Calculated properties

1. wet-chemical step in which aqueous HF2⁻ breaks the Si-Cl bond on post-halogen-etch silicon (modeled as the cluster Si(SiH3)3-Cl), no additional explicit H2O molecules, 1 mol/L etchant, associative route: LC-ωPBE-D3(BJ)/SMD//B3LYP-D4 (remark: this method missed its lab check; with so few waters the separated reactants lie too high, so the etchant seems too reactive) free energy of the pre-reaction complex with respect to the isolated reactants at 25 °C 30.6 kJ/mol, Gibbs free energy of the intermediate (adduct) relative to the separated reactants at 25 °C -4.6 kJ/mol, free energy of the product complex with respect to the isolated reactants at 25 °C -20.1 kJ/mol
2. 3C-silicon carbide, substitutional Zn on the Si site (ZnSi), 3C polytype, charge +1, spin 3/2, about Td symmetry, nucleus: Si with 4 C at 1.88 to 1.89 Å, 4.64 Å from the atom with the most spin, mean of 12 alike: DFT-HSE06 (remark: the isotropic part lacks core polarization) smallest-magnitude principal value of the ²⁹Si hyperfine tensor -0.37 MHz, ²⁹Si A-tensor principal component of second-largest magnitude 0.74 MHz, largest-magnitude principal component of A(²⁹Si) 0.83 MHz
3. a-GeS2, reaction Ge-S + H2 → Ge-H + H-S of one molecule with one Ge-S bond, at a typical Ge–S–Ge linkage of 82°, breaking bond 2.26 Å, target Ge bonded to 4 S, leaving S to 2 Ge: transition-state theory on r2SCAN+rVV10 (remark: not checked against measurements; a learned potential made the glass; no tunnelling or back reaction) log10 of the pre-exponential factor in s⁻¹ at 900 °C, including the zero-point contribution 11.9
4. added oxygen atom in amorphous TiB2, cell average, θ = 1/2 at the most stable site, in equilibrium with ideal-gas triplet O2: DFT-r2SCAN (remark: not checked against measurements; the glass itself settled at a site, which makes this unsure; a most stable site has a host atom moved to another place, and a lower one may have been missed; a learned potential made the glass) log₁₀[p_gas(25 °C)/bar] -122.4, log₁₀[p_gas(100 °C)/bar] -95.9, log₁₀[p_gas(400 °C)/bar] -48.9
5. alpha-alumina, substitutional Os on the Al site (OsAl), charge +2, spin 3/2, about C3 symmetry, nucleus: Al with 6 O at 1.84 to 1.98 Å, 3.52 Å from the atom with the most spin, mean of 3 alike: PBEsol on HSE06 geometries (remark: the sign means little, as η is near 1) e²qQ/h of ²⁷Al 2.33 MHz
6. the gas-phase reaction HfCpCl3 + Si(OH)(OSiH3)3 → Hf(OH)Cl3 + Si(OSiH3)3(cyclo[CHCHCHCHCH]), second reactant: a molecular model of a lone silanol; surface modeled: silica: ωB97X-D3(BJ) (remark: another of the model's groups binds in the highest saddle, which may lie too low) entropy change from separated reactants to the transition state on the singlet potential energy surface at 298 K and 1 bar -265.2 J/(mol K), ZPE contribution to ΔH‡ relative to the separated reactants on the singlet surface 4.7 kJ/mol
7. Pt grain-boundary diffusion in fcc Rh along the Σ5 (310)[001] symmetric tilt boundary: RPBE (remark: the same calculation in r2SCAN missed its lab check) E_segr vs the solute in its ground-state site in bulk Rh (<0 = bound) -0.16 eV
8. BN (space group F-43m), Mn on B's site, net spin 3 μB at charge +1 and 4 μB at charge 0, in a metastable form at charge +1: HISS + one-dimensional multiphonon theory with HSE06 coupling (remark: from an extrapolated curve; such values missed their lab check badly, and real capture can be far faster) hole-capture cross section of the 0 charge state at 300 K, direct multiphonon process 4e-18 cm²
9. β-phase Si3N4(0001) with F and NH densities of 6.0 and 6.0 per nm², Cl atom (bonded to Al; accepting an H bond from N) of intact adsorbed AlMe2Cl, surface concentration Γ = 0.67 nm⁻²: r2SCAN on r2SCAN+rVV10 geometries Bader atomic charge q(Cl) in the electronic ground state -0.81 e, atoms-in-molecules (AIM) charge on Cl with the core vacancy present and its charge counted 0.00 e, extra electrons in the adsorbate's Bader volumes with the core hole relative to the ground state (overestimate of charge transfer) 0.08
10. H_O (one H on an O site) in amorphous Al-Sn-Zn oxide with Al:Sn:Zn = 1:2:4, one H–Zn bond (1.79 Å) and one H–Sn bond (1.87 Å), first O neighbour of H at 2.52 Å, defect in the 0 charge state: DFT-r2SCAN (remark: a learned potential made the glass) H Bader charge -0.44 e
11. bare GaSb(110), etch step (*Cl)(*SbH)GaCl2 → the surface without it + GaCl3(g) (GaCl3 leaving; once the site has reacted with 3 HCl), 1.58 nm² cell: HSE06-D3(BJ)//r2SCAN+rVV10 (remark: not checked against measurements) ΔE_rxn (to separated products) 1.66 eV
12. monoclinic ZrO2 (space group P21/c), N on O's site next to Ti on Zr's site, charge -1, on the O site with 4 Zr at 2.15 to 2.27 Å, atom: N with 1 Ti at 1.94 Å and 3 Zr at 2.17 to 2.29 Å, part of the defect: DFT-r2SCAN ground-state q_Bader(N) -1.58 e